DFT results

| Compound | Space group | Case | Method | Remark | Result |
|---|---|---|---|---|---|
| wurtzite AlN | P63mc | Mg on Al's site next to Zn on Al's site, charge 0, spin 1, about Cs symmetry, nucleus: Al with 4 N at 1.84 to 1.92 Å, 3.84 Å from the atom with the most spin, mean of 2 alike | PBEsol on HSE06 geometries | - | ²⁷Al nuclear quadrupole coupling constant (NQCC) 4.37 MHz; integrated spin magnetization in the atom's Voronoi volume 0.002 electrons |
| cubic ZnS (F-43m) with Br at 1.56% of the S positions and a dopant density of 4.0 × 10²⁰ /cm³ | - | periodically repeated neutral dopants, lattice constants fixed at the undoped r2SCAN values, no SOC | r²SCAN | not checked against measurements | Fermi energy above the conduction band edge for jellium doping of the pure host to the same electron density 0.733 eV |
| NF3 adsorbed on a freestanding MoS2 monolayer with one S vacancy per 16 top-layer S sites | - | molecularly adsorbed at 0.72 per nm² | ωB97M-V//r²SCAN+rVV10 | not checked against measurements; at best metastable, as a reacted form is lower in r2SCAN+rVV10 | energy of adsorption, negative when adsorption is favorable -0.25 eV |
| InAs (F-43m) with Sn on 1.56% of the As sites (2.8×10²⁰ cm⁻³) | - | periodic array of neutral dopants, at the undoped r2SCAN+rVV10 lattice, no spin-orbit coupling | TASK on r²SCAN geometries | not checked against measurements; its carriers are neither clearly free nor bound; the valence band edge is ill-defined | energy of the lowest VBM-derived level in the doped crystal relative to the undoped VBM -0.226 eV; SW of the lowest VBM sublevel 31 %; valence band edge shift due to doping (second split component from the bottom) 0.171 eV; spectral weight in the next-to-lowest level arising from valence band edge splitting 68 % |
| (2×1)-reconstructed Si(100) surface with one Si–NH2 and one Si–H per dimer, all Si–NH2 on the same side of the row | - | C atom (in C9H24HfN3; bonded to 3 H and N; one of 3 alike) of the adsorbed product of the step N-H* + Hf(NEtMe)4 → N-Hf(NEtMe)3* + HNEtMe, θ = 0.85 nm⁻² | r²SCAN ΔSCF on r²SCAN+rVV10 geometries | not checked against measurements; the product may have lower forms | C 1s CLS referenced to C bonded to 3 H and N in free Hf(NMeEt)4, average of 4 like atoms -1.15 eV; initial-state part of the C 1s shift relative to C bonded to 3 H and N in gaseous Hf(NEtMe)4, a mean over 4 such atoms -0.16 eV; final-state relaxation contribution to the C 1s BE shift with respect to C bonded to 3 H and N in the gas-phase tetrakis(ethylmethylamido)hafnium molecule, averaged over 4 such atoms -0.99 eV |
| H-terminated diamond(111) | - | neutral Al atom on C's site, A = 0.88 nm² per surface cell | RPBE//r²SCAN+rVV10 | r2SCAN+rVV10 missed its lab check | segregation energy E(L1) − E(L8) -3.24 eV; segregation energy from layer 8 to the first subsurface layer (negative if favourable) -1.46 eV; segregation energy to the third atomic layer, referenced to the eighth layer (negative if favorable) -0.98 eV; layer-8-to-layer-4 segregation energy, negative if favored -0.10 eV; surface segregation energy from layer 8 with the site's H removed to ½ H2 in the gas phase (negative if favorable) -1.34 eV |
| amorphous ternary oxide containing gallium and zinc in a mole ratio of 5 to 1 | - | Ga atom (bonded to 4 O; 3.76 Å from the defect) at interstitial H (charge -1; as H on metal; nearest metals Ga at 1.6 Å, Zn at 2.0 Å, Ga at 3.1 Å, Zn at 3.1 Å and Zn at 3.2 Å) | r²SCAN | not checked against measurements; a learned potential made the glass; usually not the lowest form at this charge; includes a lasting rearrangement of the glass; without the cell's charged background, about 0.2 eV higher per unit of positive charge; with the core hole its sign may differ | initial-state Ga 1s core-level shift (CLS) from the mean Ga binding energy in the defect-free film -0.04 eV; initial-state Ga 1s core-level shift (CLS) from the same atom's binding energy in the pristine structure -0.04 eV |
| SiO2 on Si(111) | - | Si vacancy (charge -1; spin moment 1 μB; 0.9 Å into the Si from the interface; nearest its centre are Si at 1.3 Å, Si at 1.9 Å and O at 1.9 Å) in a stack | PBEsol on HSE06 geometries | atoms' shifts narrowly missed their lab check; one small model of the interface; the carrier is trapped on other atoms nearby | defect-induced initial-state Si 2p CLS of a single atom at 3.9 Å from the centre of the defect -0.34 eV; initial-state O 1s core-level shift (CLS) in binding energy due to the defect for a single atom at 3.9 Å from its centre (lower in value of 2 inequivalent sites there) -0.32 eV; defect-induced O 1s BE shift without final-state effects (one atom 3.9 Å from the defect center, higher signed value of the 2 site types there) -0.26 eV; defect-induced initial-state Si 2p CLS of a single atom at 4.0 Å from the centre of the defect -0.44 eV |
| amorphous In-Ga-Zn oxide (In:Ga:Zn = 1:2:1) | - | Ga atom (neighbours O at 1.90, 1.92, 1.99 and 2.01 Å; H at 1.63 Å; nearest metal Ga at 2.84 Å; 1.63 Å from the defect) at interstitial H (charge -1; as H on metal; nearest metals Ga at 1.6 Å, Ga at 1.8 Å, Ga at 2.8 Å, In at 3.0 Å and Ga at 3.2 Å) | r²SCAN | not checked against measurements; a learned potential made the glass; usually not the lowest form at this charge; without the cell's charged background, about 0.2 eV higher per unit of positive charge; with the core hole its sign may differ | initial-state Ga 1s core-level shift (CLS) from the mean Ga binding energy in the defect-free film -0.36 eV; initial-state Ga 1s core-level shift (CLS) from the same atom's binding energy in the pristine structure -0.41 eV |
| reaction Al(C2H5)3Cl(a) + Cu(a) → Al(C2H5)2Cl(a) + Cu(C2H5)(a) on Al/Cu-terminated (001) η2-CuAl (axis setting b < c < a) | - | - | optB88-vdW//rev-vdW-DF2 | the same calculation in rev-vdW-DF2 missed its lab check; the saddle is only one stage's, and another may be higher; DFT didn't follow the whole path | activation energy relative to the separately adsorbed reactants 0.67 eV |
| amorphous ternary oxide containing indium and zinc in a mole ratio of 1 to 5 | - | O atom (bonded to 2 In and 2 Zn at 1.98 to 2.40 Å), defect-free, melt-quenched sample 6 | LAK on r²SCAN geometries | such values missed their lab check; a learned potential made the glass | oxygen-17 quadrupolar coupling C_Q 2.66 MHz |
| homogeneous gas reaction in which SiH(CH3)3 and SiH4 swap ligands to yield SiH2(CH3)2 and SiH3CH3 | - | - | ωB97X-D3(BJ) | - | d(Si-C) for the reacting bond of reactant 1 1.87 Å; Si–C Mayer bond order in the first reactant (reacting bond) 1.11; Hirshfeld partial charge on the Si atom of the first reactant 0.36 e; length of the reacting Si–H bond in the second reactant 1.48 Å; MBO of the reacting Si–H bond in reactant 2 0.96; Hirshfeld charge at the Si center of the second reactant 0.29 e |
| reaction Hf(N(CH3)2)3(NH3)(Cp)* → Hf(N(CH3)2)3(Cp)* + NH3* on Hf/N-terminated HfN(100) | - | - | optB88-vdW//rev-vdW-DF2 | the same calculation in rev-vdW-DF2 missed its lab check | intrinsic activation energy of the surface step, from the adsorbed reactant 0.18 eV |
| aqueous reaction H2O + H10Si5 (SMILES [SiH2]1[SiH2][SiH2][SiH2][SiH2]1) → SiH2(OH)(SiH2SiH2SiH2SiH3) | - | 1 M undissociated species in pure water, implicit solvent only | ωB97M-V/SMD//B3LYP-D4 | checked against only a few measurements | ΔG_rxn at 25 °C -53.0 kJ mol⁻¹; electronic reaction energy -76.7 kJ mol⁻¹ |
| surface reaction C5H4(C2H5)* + O* → cyclo[C(CHCH3)CHCHCHCH]* + OH* on the (100) facet of Rh | - | - | rev-vdW-DF2 | this method missed its lab check; a lower path, on which other bonds change too, may exist | activation energy relative to the separately adsorbed reactants 0.83 eV |
| Lu–Pb pair (neutral atoms, isolated) | - | lowest-energy state found, classical scattering from the repulsive branch, as a function of c.m. collision energy | scalar-relativistic PBE0 | not checked against measurements | momentum-transfer cross section at 100 eV 5.91 Å²; momentum-transfer cross section at 300 eV 3.82 Å²; momentum-transfer cross section at 1000 eV 2.24 Å²; momentum-transfer cross section at 3000 eV 1.31 Å² |
| Al2O3 layer on the (0001) surface of Al0.25Ga0.75N | - | N vacancy with added F (charge 0; 0.6 Å into the Al0.25Ga0.75N from the interface at the Ga face (0001) of Al0.25Ga0.75N; nearest its centre are F at 0.0 Å, Al at 1.8 Å and Ga at 1.9 Å) in a stack | PBEsol on HSE06 geometries | atoms' shifts narrowly missed their lab check; one small model of the interface; the glass has partly ordered | defect-induced initial-state Al 2p CLS of a single atom at 1.8 Å from the centre of the defect 0.58 eV; defect-induced initial-state Ga 2p CLS of a single atom at 1.9 Å from the centre of the defect 0.48 eV; defect-induced initial-state O 1s CLS of a single atom at 2.4 Å from the centre of the defect -0.19 eV; defect-induced initial-state Ga 2p CLS of a single atom at 2.6 Å from the centre of the defect 0.00 eV; defect-induced initial-state O 1s CLS of a single atom at 2.7 Å from the centre of the defect -0.02 eV; initial-state N 1s core-level shift (CLS) in binding energy due to the defect for a single atom at 2.7 Å from its centre (lower in value of 2 inequivalent sites there) -0.04 eV |
| dissociation of adsorbed WCl3 into adsorbed WCl2 and Cl on W(110) | - | - | harmonic transition-state theory on optB88-vdW//rev-vdW-DF2 | the same calculation in rev-vdW-DF2 missed its lab check on barriers; the saddle is mainly another motion than the bond's breaking | log10 of the rate constant of the forward reaction in s⁻¹ at 200 °C 8.5; log10 of the rate constant of the forward reaction in s⁻¹ at 300 °C 9.3; log10 of the rate constant of the forward reaction in s⁻¹ at 400 °C 9.8; log10 of the reverse rate constant in s⁻¹ at 300 °C, per site at unit coverages 2.1 |
| ZnO | - | Al-Li pair (Al_Zn–Li_Zn), charge 0, Cs symmetry, local vibrational mode: the 9th highest of 10, in a phonon gap | r²SCAN | its lab check passed, but had no case like this | harmonic vibrational frequency 312 1/cm |
| bare (0001)-oriented β-Si3N4 surface | - | band of the antisymmetric C-H stretch of CH3 bonded to Si (the higher in wavenumber of 2 such; 2 modes per cell) at the reacting site after the step SiMe3(NMe2) → SiMe3* + NMe2*, in-plane cell area of 1.5 nm² | PBEsol | the product may have lower forms | average bond length for the stretching mode 1.096 Å |
| aqueous conversion of [Cd(C10H12N2O8)(H2O)]²⁻ (distorted pentagonal bipyramidal, singlet, ligand bound by 2 amine N and 4 carboxyl O) to [Cd(C10H12N2O8)]²⁻ (octahedral, singlet, ligand bound by 2 amine N and 4 carboxyl O) | - | balanced by liquid water; ligand, in any protonation state: ethylenediaminetetraacetate | LC-ωPBE-D3(BJ)/SMD//B3LYP-D4 with no outer waters | not checked against measurements | standard Gibbs energy difference (products − reactants) at 25 °C -4.4 kJ mol⁻¹ |
| a single Nb adatom at a close-packed step of Pt(100) | - | - | transition-state theory on PBEsol with r²SCAN+rVV10's prefactor | the same calculation in r2SCAN+rVV10 missed its lab check on barriers; the adatom is metastable, as it's lower once it enters or rearranges the surface | intralayer hop rate per path on the terrace, 25 °C 7.4e-19 s⁻¹; intralayer hop rate per path on the terrace, 100 °C 1.1e-12 s⁻¹; intralayer hop rate per path on the terrace, 250 °C 1.1e-05 s⁻¹; intralayer hop rate per path on the terrace, 400 °C 0.090 s⁻¹ |
| amorphous In-Ga-Zn oxide (In:Ga:Zn = 5:1:6) | - | O atom (bonded to 1 In, 1 Ga and 2 Zn; 3.81 Å from the defect) at interstitial H (charge +1; as a hydroxyl; nearest metals In at 2.5 Å, In at 2.6 Å, In at 2.7 Å, Ga at 2.7 Å and Zn at 3.0 Å) | LAK on r²SCAN geometries | such values missed their lab check; a learned potential made the glass | oxygen-17 quadrupolar coupling C_Q 1.83 MHz |
| extra Bi atom in porous OSG (SiCOH) with CH3:Si = 2:3 | - | in the -1 charge state, mean over the most stable site of each cell | r²SCAN | this method missed its lab check; the glass is a bond-switching model | minimum interatomic distance to Bi 2.32 Å |